Calculated properties

## a Si vacancy near the interface of SiO2 on Si(111), 4.0 Å into the Si from interface 1, at a site bonded to 4 Si
TASK results
remark: one site in one model; shallow levels aren't counted; a nearby site is lower; a lower state of another sort isn't counted
q(EF = E_VBM), Si: 0.00 e
charge state of lowest formation energy at the Si conduction band minimum: -2 e

## reaction Ti(C6H6)* → Ti(cyclo[CCHCHCHCHCH])* + H* on Si/Ti-terminated C54-TiSi2(131) (axes a < b < c)
harmonic transition-state theory on r2SCAN+rVV10//rev-vdW-DF2 results
remark: the same calculation in rev-vdW-DF2 missed its lab check on barriers
200 °C forward rate constant, log10(k/s⁻¹): 3.7
300 °C forward rate constant, log10(k/s⁻¹): 5.3
400 °C forward rate constant, log10(k/s⁻¹): 6.4
log10 of the site-normalized backward rate constant in s⁻¹ at unit coverages, 300 °C: 7.6

## α-quartz SiO2, (C_{Si}–Na_{i}) defect complex, 0 charge state, S = 1/2, symmetry close to C1
HSE06 hybrid DFT results
total net spin on carbon atoms: 0.67 electrons
total net spin on sodium atoms: 0.01 electrons
total net spin on oxygen atoms: 0.29 electrons
total net spin on silicon atoms: 0.03 electrons

## bare (110)-oriented molybdenum surface, C atom (in C4H11NSi; bonded to 2 H, N and C) of reacted SiH3(NEt2) (split into C4H11NSi (on Mo) and 2 × H (on Mo)), adsorption density 0.89 nm⁻²
r2SCAN+rVV10 results
remark: other products may be lower
shortest C–H bond length: 1.09 angstrom
max. C-H bond distance: 1.10 angstrom
bond length d(C-N): 1.49 angstrom
bond distance R(C–C): 1.52 angstrom
height along the surface normal, measured from the adsorbate-free slab's topmost heavy atom: 3.3 angstrom

## an O vacancy near the interface of amorphous Al2O3 on monolayer MoS2, 2.6 Å into the amorphous Al2O3 from interface 2, total charge +1, reaction: H in the O vacancy → the vacancy + H on a nearby anion
r2SCAN+rVV10 results
remark: one path at one site in one model; only H's modes are counted; not checked against measurements
ZPE(TS) − ZPE(initial state), H isotope: -0.082 eV
zero-point energy contribution to the forward reaction barrier for deuterium: -0.058 eV
ZPE(transition state) − ZPE(final state) for hydrogen: -0.156 eV
zero-point shift of the backward barrier, ²H: -0.110 eV
ZPE correction to the reaction energy (H): 0.074 eV
ZPE(final state) − ZPE(initial state), D isotope: 0.053 eV

## reaction 12 ScSi(s) + [Sc(N(CH3)2)3]2(g) → 8 ScH2(s) + 6 ScN(s) + 12 SiC(s) + 10 H2(g)
optB88-vdW//rev-vdW-DF2 results
remark: this method missed its lab check, putting depositions too far uphill
ΔE_rxn (electronic): -20.53 eV
reaction free energy at 200 °C with each gas at 1 bar: -27.10 eV
reaction free energy at 300 °C with each gas at 1 bar: -27.67 eV
reaction free energy at 400 °C with each gas at 1 bar: -28.29 eV

## reaction CoCp(CO)2(g) + Si2H6(g) → CoSi2(s) + CpH(g) + 2 CO(g) + 5/2 H2(g)
rev-vdW-DF2 results
remark: this method missed its lab check, putting depositions too far uphill
ΔE_rxn (electronic): -0.15 eV
reaction free energy at 200 °C with each gas at 1 bar: -2.28 eV
reaction free energy at 300 °C with each gas at 1 bar: -2.68 eV
reaction free energy at 400 °C with each gas at 1 bar: -3.09 eV

## bare (110) face of InP, surface P atom (bonded to 3 In, and to Si of the adsorbate; 0.4 Å below the adsorbate-free surface's top heavy atom) beside reacted SiH2I2 (split into H2ISi (on In and P) and I (on In)), adsorption density 0.68 nm⁻²
HSE06 ΔSCF on r2SCAN+rVV10 geometries results
remark: its lab check passed, but had no case like this; other products may be lower
EB(P 2p3/2) (adsorbate-free surface E_vac = 0, calibrated to one experimental line): 133.98 eV
P 2p3/2 chemical shift referenced to the substrate's own P 2p3/2 line: 0.64 eV

## rocksalt MgO with 2 Al_Mg and 2 Li_Mg per 16 f.u., lowest-energy configuration found, zero stress, SG P4/mmm, pseudocubic a ≤ b ≤ c, single-domain, 0 K, strain held fixed
DFT-LDA results
remark: not checked against measurements; r2SCAN+rVV10 misses the rise in permittivity seen in real (Be,Mg)O films
a-axis relative permittivity between −1 and +1 MV/cm: 14.0
induced polarization P_ind (1 MV/cm, E ∥ a): 1.15 μC/cm2
a-axis stored energy density U at 1 MV/cm: 0.58 J/cm³

## second transition state in the aqueous oxidation of the Si-Si bond of SiHF2-SiH3 (a cluster model of silicon) by H2O2 with HCl, 3 further explicit waters, etchant at 1 mol/L, its parts already together, multistep oxidation; at this point: 2 Si-O bonds form, Si-Si breaks, O-O breaks and H transfer
B3LYP-D4/C-PCM results
length of the Si–Si bond to the leaving group: 2.426 angstrom
absolute value of the imaginary frequency: 451 1/cm
Si-O distance (forming bond): 2.862 angstrom
∠(forming bond, bond to LG): 106 deg

## Si3H8(ads) → SiH3SiH2(ads) + SiH3(ads) on the Si-terminated (111) surface of NiSi2 at a CH2CHCH2 precoverage of 5.2 nm⁻², surface cell area 1.15 nm²
r2SCAN+rVV10//rev-vdW-DF2 results
remark: the same calculation in rev-vdW-DF2 missed its lab check on clean surfaces' barriers; the layer has a lower arrangement that the search missed; the surface itself rearranges; the search may have missed a lower arrangement of the layer; no saddle, and the path may rise further
highest energy on the proposed pathway, relative to the vapor-phase reactant: 2.40 eV

## bare (110)-oriented tantalum surface, C atom (in CH3; bonded to 3 H, and to 3 Ta of the surface) of the adsorbed product of the step GaMe3 → GaMe2* + Me*, adsorption density 0.81 nm⁻²
r2SCAN ΔSCF on r2SCAN+rVV10 geometries results
remark: not checked against measurements; the product may have lower forms
chemical shift ΔEb of the C 1s core level, vacuum-referenced by adding the adsorbate-free surface's work function, relative to C bound to 3 H and Ga in an isolated Ga(CH3)3 molecule: -0.47 eV
initial-state part of the C 1s shift (relative to C bonded to 3 H and Ga in gaseous GaMe3, after adding the adsorbate-free surface's work function): 2.52 eV
final-state (screening) part of the C 1s shift (relative to C bonded to 3 H and Ga in gaseous GaMe3, after adding the adsorbate-free surface's work function): -2.99 eV

## NaCl-type CaO with 4 Be substituted for Ca per 16 formula units, one SQS supercell relaxed to zero stress, P1 symmetry, pseudocubic a ≤ b ≤ c
DFT (PBEsol) results
remark: not checked against measurements
cell parameter a: 4.664 angstrom
lattice constant b: 4.718 angstrom
lattice parameter c: 4.745 angstrom
V per formula unit: 26.01 Å^3
maximum absolute deviation of the lattice angles α, β, γ from 90°: 4.4 deg

## polar o-HfO2 co-doped on the cation sublattice with Mg (6.25%) and Mo (6.25%), zero stress, single Hf28Mg2Mo2O64 SQS, homogeneous polarization switching via Pbcm, O ions crossing the cation planes
HSE06 on r2SCAN+rVV10 geometries results
calculated energy band gap (at the transition state): 3.1 eV

## α-Al2O3, (Ga_{Al}–La_{Al}) defect complex, charge -1, spin 1/2, about C1 symmetry, nucleus: O with 2 Al at 1.79 to 1.90 Å, 1 Ga at 2.12 Å and 1 La at 2.13 Å, 2.12 Å from the atom with the most spin
HSE06 hybrid DFT results
remark: this charge is never the stable one
principal component of A(¹⁷O) with the smallest absolute value: -33.4 MHz
oxygen-17 hyperfine interaction tensor eigenvalue with the middle absolute value: -33.4 MHz
largest-magnitude principal value of the ¹⁷O hyperfine tensor: -54.0 MHz
core-polarisation term of the isotropic ¹⁷O HFCC: 4.88 MHz

## amorphous In-Ga oxide (In:Ga = 3:1), O atom (bonded to 4 In; 3.28 Å from the defect) at interstitial H (charge -1; as H on metal; nearest metals In at 1.8 Å, In at 1.9 Å, Ga at 2.8 Å, In at 3.1 Å and In at 3.4 Å)
r2SCAN meta-GGA results
remark: such values missed their lab check; a learned potential made the glass; usually not the lowest form at this charge
¹⁷O quadrupole coupling C_Q (eQV_zz/h): 2.92 MHz
EFG asymmetry parameter η: 0.16

## solution-phase reaction H3PO4 + Hf(OH)3(NHHfF3) → P(O)(OH)2(OHfF3) + Hf(OH)3(NH2) (solvent: water), solutes in molecular (undissociated) form, 1 M in pure water, implicit solvation only
LC-ωPBE-D3(BJ)/SMD//B3LYP-D4 results
remark: checked against only a few measurements
change in Gibbs energy on reaction at 25 °C: -71.2 kJ/mol

## O vacancy with added Cl near the amorphous HfO2/amorphous InGaZnO4 interface, d_int = 0.0 Å (in a-HfO2, from interface #1)
r2SCAN meta-GGA results
remark: one site in one model; shallow levels aren't counted; includes a wider rearrangement of the stack
stable charge q between the valence and conduction band edges of a-InGaZnO4: 1 e

## the second transition state in the aqueous cleavage of the Ti-O bond of Ti(OH)F2-OTi(OH)3 (a cluster model of TiO2) by HF2⁻, 3 further explicit waters, etchant at 1 mol/L, a path on which the metal first binds the new group; at this point: Ti-F forms
ωB97M-V/SMD//B3LYP-D4 results
Wiberg bond index of the Ti–O bond to the leaving group: 0.81
charge of the central Ti in Knizia's intrinsic atomic orbital scheme: 1.59 e
leaving O atom charge (IAO): -0.71 e
Wiberg bond index (WBI) for the incipient Ti–F bond: 0.04

## gas-phase dissociative ionization e⁻ + SiMe2(OEt)2 → SiMe(OEt)2 + CH3⁺ + 2 e⁻
CCSD(T)//ωB97X-D3(BJ) results
remark: not checked against measurements
minimum energy thermochemically required for the reaction at 0 K: 13.88 eV

## MoS2 monolayer, one impact of a neutral 50 eV Ar atom, θi = 55° from the normal, impact parameters b1 = 1.18 Å and b2 = 1.53 Å (both top-layer S), Ts = 0 K
r2SCAN molecular dynamics results
remark: not checked against measurements; one trajectory, not a mean
KE of reflected Ar: 30.65 eV
percentage of initial kinetic energy retained by the reflected argon: 61.3 %
polar exit angle θf of scattered Ar, measured from the normal: 58 deg
lab-frame scattering angle of reflected Ar w.r.t. its incident direction: 67 deg

## zincblende GaAs, Sc_{Ga} center, charge 0, atom: As with 3 Ga at 2.44 Å and 1 Sc at 2.60 Å, 2.6 Å from the defect
HSE06 ΔSCF on r2SCAN geometries results
remark: such values missed their lab check; one k-point can split like atoms by about 0.3 eV
As 3d core-electron binding energy shift (ΔCEBE) relative to the pristine lattice: -0.32 eV

## amorphous Si2N2O terminated with 1.7 NH2, 3.4 OH and 3.4 NH groups per nm², etch step (*N)(*O)2SiF + HF(g) + NH3(g) → (*N)(*O)SiF2 + *OH + NH3(g) (HF breaking the Si-O back bond, with NH3 as the proton's relay), initial Si coordination: F 1.59, O 1.62, O 1.62, N 1.70 Å, 1.62 Å bond broken, cell area 1.18 nm²
r2SCAN+rVV10 results
remark: its edge-sharing tetrahedra may be unusually reactive; one patch of a glass that a learned potential made; one site of one small amorphous model; the surface is metastable, as it has a lower form
ZPE correction to the reaction energy (separated reactants → separated products): 0.10 eV

## bare β-Ga2O3(010), ordered monolayer of the thiol C10H5F17S (R-SH → RS* + H*, R = 1H,1H,2H,2H-perfluorodecyl, H* on a surface anion), coverage 2.91 molecules nm⁻², 2 per surface cell
r2SCAN+rVV10 on rev-vdW-DF2 geometries results
remark: not checked against measurements; the uncoated surface has a lower, rebuilt form
average reaction energy per adsorbate (uncoated surface and gas as reference, negative = favourable): -3.39 eV